Simulation summary

formula  space group  system  theory  remark  result
α-quartz silica  P3221, no. 154  interstitial K atom, 0 charge state, S = 1/2, symmetry close to C1  PBEsol on HSE06 geometries  this charge is never the stable one  net spin on all the K atoms 0.00 electrons; net spin on all the O atoms 0.44 electrons; net spin on all the Si atoms 0.56 electrons
Ti3AlC(001)/m-HfO2(001)/Ti3AlC(001) MIM structure  -  Hf atom (bonded to 4 O at 1.98 to 2.47 Å, 1 Al at 2.97 Å and 1 Ti at 3.19 Å; 3.4 Å from the defect's centre; 2.6 Å into the monoclinic HfO2(001) from the electrode's outer plane) at F on O's site (2.7 Å into the monoclinic HfO2(001) from the electrode's outer plane) in a stack  LAK ΔSCF on r2SCAN geometries  atoms' shifts narrowly missed their lab check; one small model of the interface; atoms move off their sites; the stack's own moments are left out; a final state screened by an electron from the metal, up to 1 eV under the poorly screened one; the oxide's binding energies are probably too high  difference of the Hf 4f binding energy from that of gaseous HfF4 (the solid's counted from the Fermi level, and the gas's from the vacuum level) -9.08 eV
A-type lanthanum oxide  -  Cr substituting for La, total magnetic moment 4 μB for q = -1 and 5 μB for q = -2, metastable configuration at q = -1  DFT-r2SCAN  one charge is never the lowest (negative U); the spin is unsure; this method missed its lab check  transition level above valence band (-1/-2) 3.53 eV; transition level below conduction band (-1/-2) 0.70 eV
4H-silicon carbide  P63mc, no. 186  P substituting for C next to Cl substituting for C, 4H polytype, charge -1, spin 1/2, on the hexagonal site of C and the quasi-cubic site of C, about C1 symmetry, nucleus: Cl with 2 Si at 2.13 to 2.38 Å, part of the defect, 2.38 Å from the atom with the most spin  DFT-HSE06  probably depends on the cell's size  quadrupole coupling eQVzz/h of ³⁵Cl -22.5 MHz; field-gradient asymmetry η 0.61; net spin on the atom (in its Voronoi cell) 0.022 electrons; net s spin on the atom (in its PAW sphere) 0.004 electrons; net p spin on the atom (in its PAW sphere) 0.009 electrons; net d spin on the atom (in its PAW sphere) 0.003 electrons